DFT results

According to HSE06, CaPtAuAl₂ (Fmm2, No. 42) has a bulk modulus of 90 GPa.

At the EAM (force field) level, Fe₂PtCo₆ (C2/m, No. 12) shows a bulk modulus of 174 GPa.

According to PET-OMat-S (machine-learned potential), BaRh₂Zn₂ (I4/mmm, No. 139) (remark: doubtful: the cell is unstable against strain in DFT) has a bulk modulus of 41 GPa.

At the SevenNet-l3i5 (machine-learned potential) level, MgSnPb₃Se₅ (Cm, No. 8) shows a bulk modulus of 46 GPa.

At the r2SCAN level, ZnCdO₂ (Cm, No. 8) shows a bulk modulus of 127 GPa.

At the PBEsol level, Bi₁₂SnO₂₀ (I23, No. 197) shows a bulk modulus of 58 GPa.

According to PBEsol, TaWMoSi₆ (I4mm, No. 107) has a bulk modulus of 214 GPa.

According to PBEsol, Ta₂Mo (P3̄m1, No. 164) has a bulk modulus of 230 GPa.